Calculated properties

rVV10 run on Ta2Re2S7Se in P3m1 finished: calculated band gap = 0.00 eV
DFT (r2SCAN) run on ZnGaAlS4 in I-4 (remark: without LO-TO splitting) finished: top optical phonon = 447 cm⁻¹
DFT (PBEsol) run on V6AlGe in Amm2 finished: density of states within about 0.2 eV of the Fermi level = 0.778 states/eV per atom, shear modulus (Hill average) = 79.25 GPa, Young's modulus (Hill average) = 208.2 GPa, Poisson's ratio (Hill average) = 0.313, longitudinal speed of sound in a polycrystal = 6.778 km/s, transverse speed of sound in a polycrystal = 3.534 km/s
DFT (r2SCAN) run on RuRh in P-6m2 finished: resistivity from phonons at 300 K (in the basal plane) = 9.997 μΩ cm, resistivity from phonons at 300 K (along c) = 11.25 μΩ cm, electron-phonon coupling constant λ = 0.520, electrons' mean free path at 300 K = 5.483 nm